formula & case & functional & remark & result \\
\hline
W(110) (clean surface) & reaction HexSH → C6H13S* + H* (by S-H scission; HexSH = hexanethiol), 1.13 nm² cell, gas at 10 Pa & transition-state theory on optB88-vdW//r²SCAN+rVV10 & r2SCAN+rVV10 missed its lab check on sticking probabilities; an upper limit; no saddle was found & log10 of the net rate per site in s⁻¹, ignoring competing reactions (150 °C) 4.4; log10 of the net rate per site in s⁻¹, ignoring competing reactions (250 °C) 4.3; log10 of the net rate per site in s⁻¹, ignoring competing reactions (350 °C) 4.3; log10 of the net rate per site in s⁻¹, ignoring competing reactions (450 °C) 4.3 \\
a-GaZnO (Ga:Zn = 1:2) & Zn atom (bonded to 4 O; 3.54 Å from the defect) at interstitial H (charge -1; as H on metal; nearest metals Zn at 1.7 Å, Zn at 1.7 Å, Zn at 2.8 Å, Ga at 2.8 Å and Zn at 3.1 Å) & HSE06 on r²SCAN geometries & such values missed their lab check; a learned potential made the glass; usually not the lowest form at this charge & quadrupole coupling C_Q of ⁶⁷Zn -20.6 MHz \\
SiH4 on the clean bixbyite Y2O3(111) surface & coverage 0.52 per nm², intact & r²SCAN+rVV10 & - & shortest bond from adsorbate H to surface Y 2.30 Å; shortest bond from adsorbate Si to surface O 1.80 Å; largest change in Si-H bond length on adsorption 0.102 Å \\
SiO2 (amorphous, surface OH: 4.1 nm⁻²) & band of the Si-O stretch of OH bonded to Si (mixed with the Si-O stretch of O bonded to Hf and Si; motion of the slab's own bonds; 2 modes per cell) at the reacting site after the step O-H* + O-Hf(C5H5)(NMe2)2* → (O)2Hf(C5H5)(NMe2)* + HNMe2 (earlier: HfCp(NMe2)3 binds at O-H and loses NMe2 as HNMe2), 1.5 nm² cell & rev-vdW-DF2 & such values missed their lab check in r2SCAN+rVV10; one small patch, and a learned potential made the glass; the product may have lower forms & harmonic wavenumber (intensity-weighted mean) 943 cm-1 \\
rutile TiO2 with 1 Zr for Ti in 8 formula units & (110) film clamped to the lattice of SnO2, space group Cm, the ideal rutile cell's axes a ≤ b & LDA & the same calculation in r2SCAN+rVV10 missed its lab check; functionals give different space groups; for one orientation of the dopants; the cell is polar, so this may be a frozen ferroelectric's response; r2SCAN+rVV10 missed a lab check of how strain shifts anatase's soft mode; undoped rutile TiO2 comes out much too soft & soft-mode frequency along a 42 cm-1; soft-mode frequency along b 42 cm-1; soft-mode frequency along c 77 cm-1; soft-mode share of the ionic permittivity along a 0.18; soft-mode share of the ionic permittivity along b 0.18; soft-mode share of the ionic permittivity along c 0.12 \\
the gas-phase dissociation W(CO)3(N2) → W(CO)2(N2) + CO & - & r²SCAN-D4//ωB97X-D3(BJ) & not checked against measurements & bond dissociation energy at 0 K 2.67 eV \\
Si(100)-(2×1):F with one F on each dimer atom & etch step F2(g) → F (on a further Si and a further Si) + F (on a further Si), with the surface's Si-Si parted (the first reaction of F2 near the Si-Ge back bond of (*Ge)SiF3; once the site has reacted with 2 F2; Ge in place of two of the site's Si neighbours), 1.18 nm² cell & rev-vdW-DF2//r²SCAN+rVV10 & not checked against measurements & adsorption energy before reaction (negative if bound) -0.11 eV; reaction energy (from the separated reactants to the product) -5.51 eV \\
SiH3N(CH3)2 adsorbed on Si-terminated HfSi(210) (axes b < c < a) & - & RPBE//rev-vdW-DF2 & the same calculation in rev-vdW-DF2 missed its lab check & adsorption energy (negative if bound) -0.61 eV; formation energy (against CH4(g), NH3(g), SiH4(g) and H2(g)) 1.52 eV \\
amorphous In-Ga-Zn oxide (In:Ga:Zn = 2:2:1) & O atom (bonded to 2 In and 2 Ga; 2.93 Å from the defect) at interstitial H (charge -1; as H on metal; nearest metals Ga at 1.5 Å, Ga at 2.5 Å, In at 2.6 Å, In at 3.0 Å and In at 3.1 Å) & HSE06 on r²SCAN geometries & such values missed their lab check; a learned potential made the glass; usually not the lowest form at this charge; includes a lasting rearrangement of the glass & quadrupole coupling C_Q of ¹⁷O -3.75 MHz \\
amorphous In-Ga-Zn-O (In:Ga:Zn = 4:1:1) & In atom (bonded to 6 O; 3.72 Å from the defect) at an O vacancy holding one H (charge -1; as H on metal; the missing O was bonded to 2 In, 1 Ga and 1 Zn; nearest metals Zn at 1.8 Å, In at 1.8 Å, Zn at 2.5 Å, In at 2.7 Å and In at 3.5 Å) & HSE06 on r²SCAN geometries & such values missed their lab check, which had only other elements; a learned potential made the glass; it may ionize in a larger cell; metals trap two of the electrons, and in HSE06 such forms are almost never as stable as charge +1 & quadrupole coupling C_Q of ¹¹⁵In 166 MHz \\
adsorbed CH3CH2CHC on Si–Ti-terminated C54-TiSi2(131) (lattice constants ordered a < b < c) & - & rev-vdW-DF2 & - & net Bader charge on the adsorbate -1.65 e; work function change on adsorption (one adsorbate per 1.11 nm²) -0.47 eV; highest harmonic wavenumber of the adsorbate 2989 cm-1 \\
clean MgO(100) slab & top Mg atom (originally bonded to 5 O) carrying 2 Cl and 1 PMe3 (the surface has 2 H on its O atoms), 1.41 nm² cell & r²SCAN+rVV10 & a state may be metastable & Bader charge of the Mg atom 1.74 e; total Bader charge of the ligands -1.70 e; outward displacement of the Mg atom 1.13 Å; length of the Mg atom's shortest bond to the surface 2.00 Å; number of the Mg atom's remaining bonds to the surface 2 \\